| compound | symmetry | functional | result |
|---|---|---|---|
| orthorhombic Tl3LiF4 | Pmn21 | DFT (r2SCAN) | m*_DOS (electrons) 1.9 m0; Nc at 300 K 6.8e+19 per cm³; spacing of the two lowest CBs 0.25 eV; hole effective mass 2.4 m0; valence-band density-of-states effective mass 3.0 m0; Nv at 300 K 1.3e+20 per cm³ |
| Rb2VS3 | Cmcm | r²SCAN+rVV10 | m*_DOS (electrons) 2.2 m0; Nc at 300 K 8.2e+19 per cm³; energy distance to the next-lowest conduction band with the same spin orientation 0.01 eV; spin splitting between the conduction band edges 0.40 eV; hole effective mass 26 m0; valence-band density-of-states effective mass 20 m0 |
| orthorhombic NpBa2O3N | Immm | DFT (r2SCAN) | m*_DOS (electrons) 7.5 m0; Nc at 300 K 5.1e+20 per cm³; energy distance to the next-lowest conduction band with the same spin orientation 0.01 eV; hole effective mass 3.6 m0; valence-band density-of-states effective mass 5.0 m0; Nv at 300 K 2.8e+20 per cm³ |
| rhombohedral MgLi2GeBr6 | R3 | r²SCAN+rVV10 | m*_DOS (electrons) 3.5 m0; Nc at 300 K 1.6e+20 per cm³; spacing of the two lowest CBs 0.33 eV; hole effective mass 2.9 m0; valence-band density-of-states effective mass 8.5 m0; Nv at 300 K 6.3e+20 per cm³ |
| orthorhombic CdRbCl3 | Pnma | r²SCAN+rVV10 | m*_DOS (electrons) 0.44 m0; Nc at 300 K 7.4e+18 per cm³; spacing of the two lowest CBs 0.48 eV; hole effective mass 4.2 m0; valence-band density-of-states effective mass 11 m0; Nv at 300 K 8.8e+20 per cm³ |
| rhombohedral Ga3PdNa3O8 | R-3m | DFT (r2SCAN) | m*_DOS (electrons) 2.2 m0; Nc at 300 K 8.1e+19 per cm³; spacing of the two lowest CBs 0.74 eV; hole effective mass 2.7 m0; valence-band density-of-states effective mass 8.0 m0; Nv at 300 K 5.7e+20 per cm³ |
| orthorhombic Sn2NaCl5 | Pnnm | r²SCAN+rVV10 | m*_DOS (electrons) 2.3 m0; Nc at 300 K 8.8e+19 per cm³; spacing of the two lowest CBs 0.13 eV; hole effective mass 1.3 m0; valence-band density-of-states effective mass 1.3 m0; Nv at 300 K 3.8e+19 per cm³ |
| triclinic Zr3Dy4O12 | P-1 | DFT (r2SCAN) | m*_DOS (electrons) 2.1 m0; Nc at 300 K 7.7e+19 per cm³; spacing of the two lowest CBs 0.37 eV; hole effective mass 3.7 m0; valence-band density-of-states effective mass 6.6 m0; Nv at 300 K 4.2e+20 per cm³ |
| MgCrPuO6 | P21/c | DFT (r2SCAN) | m*_DOS (electrons) 7.7 m0; Nc at 300 K 5.4e+20 per cm³; energy distance to the next-lowest conduction band with the same spin orientation 0.00 eV; hole effective mass 22 m0; valence-band density-of-states effective mass 13 m0; Nv at 300 K 1.2e+21 per cm³ |
| orthorhombic Ag2BO2F | Cmcm | DFT (r2SCAN) | m*_DOS (electrons) 0.81 m0; Nc at 300 K 1.8e+19 per cm³; spacing of the two lowest CBs 2.26 eV; hole effective mass 3.6 m0; valence-band density-of-states effective mass 5.7 m0; Nv at 300 K 3.4e+20 per cm³ |
| Rb3KTe2 | P-4m2 | r²SCAN+rVV10 | m*_DOS (electrons) 0.31 m0; Nc at 300 K 4.4e+18 per cm³; spacing of the two lowest CBs 0.73 eV; hole effective mass 11 m0; valence-band density-of-states effective mass 8.2 m0; Nv at 300 K 5.9e+20 per cm³ |
| trigonal MgLaCsI6 | P312 | r²SCAN+rVV10 | m*_DOS (electrons) 13 m0; Nc at 300 K 1.2e+21 per cm³; spacing of the two lowest CBs 0.00 eV; hole effective mass 4.2 m0; valence-band density-of-states effective mass 10 m0; Nv at 300 K 8.5e+20 per cm³ |
| orthorhombic WCsAsO6 | Ima2 | DFT (r2SCAN) | m*_DOS (electrons) 1.4 m0; Nc at 300 K 4.1e+19 per cm³; spacing of the two lowest CBs 0.71 eV; hole effective mass 2.8 m0; valence-band density-of-states effective mass 3.0 m0; Nv at 300 K 1.3e+20 per cm³ |
| orthorhombic MoCs2C2O4S5 | Pna21 | DFT (r2SCAN) | m*_DOS (electrons) 8.7 m0; Nc at 300 K 6.5e+20 per cm³; spacing of the two lowest CBs 0.00 eV; hole effective mass 14 m0; valence-band density-of-states effective mass 12 m0; Nv at 300 K 1.1e+21 per cm³ |
| monoclinic In2Ca3Cl8 | C2/m | r²SCAN+rVV10 | m*_DOS (electrons) 3.8 m0; Nc at 300 K 1.9e+20 per cm³; spacing of the two lowest CBs 0.02 eV; hole effective mass 2.8 m0; valence-band density-of-states effective mass 7.6 m0; Nv at 300 K 5.2e+20 per cm³ |
| monoclinic ZrAg3Cl7 | Cm | r²SCAN+rVV10 | m*_DOS (electrons) 3.2 m0; Nc at 300 K 1.5e+20 per cm³; spacing of the two lowest CBs 0.14 eV; hole effective mass 3.7 m0; valence-band density-of-states effective mass 5.8 m0; Nv at 300 K 3.5e+20 per cm³ |
| triclinic Fe5Mn3O12 | P1 | r²SCAN+U | m*_DOS (electrons) 9.8 m0; Nc at 300 K 7.7e+20 per cm³; energy distance to the next-lowest conduction band with the same spin orientation 0.04 eV; hole effective mass 33 m0; valence-band density-of-states effective mass 12 m0; Nv at 300 K 1e+21 per cm³ |
| monoclinic PbPuAs2O8 | C2/m | DFT (r2SCAN) | m*_DOS (electrons) 3.9 m0; Nc at 300 K 1.9e+20 per cm³; energy distance to the next-lowest conduction band with the same spin orientation 0.27 eV; spin splitting between the conduction band edges 1.08 eV; hole effective mass 5.7 m0; valence-band density-of-states effective mass 6.5 m0 |
| trigonal Ac2SeS2 | P-3m1 | r²SCAN+rVV10 | m*_DOS (electrons) 1.2 m0; Nc at 300 K 3.3e+19 per cm³; spacing of the two lowest CBs 1.02 eV; hole effective mass 0.70 m0; valence-band density-of-states effective mass 0.68 m0; Nv at 300 K 1.4e+19 per cm³ |
| monoclinic TiAc4O4Se4 | C2/m | DFT (r2SCAN) | m*_DOS (electrons) 3.9 m0; Nc at 300 K 1.9e+20 per cm³; spacing of the two lowest CBs 1.17 eV; hole effective mass 1.7 m0; valence-band density-of-states effective mass 3.8 m0; Nv at 300 K 1.9e+20 per cm³ |
| triclinic Ni3ZnB4O10 | P1 | r²SCAN+U | m*_DOS (electrons) 15 m0; Nc at 300 K 1.5e+21 per cm³; energy distance to the next-lowest conduction band with the same spin orientation 0.01 eV; hole effective mass 22 m0; valence-band density-of-states effective mass 16 m0; Nv at 300 K 1.5e+21 per cm³ |
| tavorite LiFe(SO4)F | P-1 | r²SCAN+U | m*_DOS (electrons) 28 m0; Nc at 300 K 3.8e+21 per cm³; energy distance to the next-lowest conduction band with the same spin orientation 0.19 eV; valence-band density-of-states effective mass 25 m0; Nv at 300 K 3.1e+21 per cm³; spacing between the uppermost valence band and the next one of like spin 0.05 eV |
| orthorhombic ScMnKTe3 | Cmcm | r²SCAN+rVV10 | m*_DOS (electrons) 3.4 m0; Nc at 300 K 1.6e+20 per cm³; energy distance to the next-lowest conduction band with the same spin orientation 0.00 eV; hole effective mass 0.74 m0; valence-band density-of-states effective mass 0.99 m0; Nv at 300 K 2.5e+19 per cm³ |
| La2HfN2S2 | I4/mmm | DFT (r2SCAN) | m*_DOS (electrons) 0.55 m0; Nc at 300 K 1e+19 per cm³; spacing of the two lowest CBs 0.00 eV; hole effective mass 0.47 m0; valence-band density-of-states effective mass 1.1 m0; Nv at 300 K 2.8e+19 per cm³ |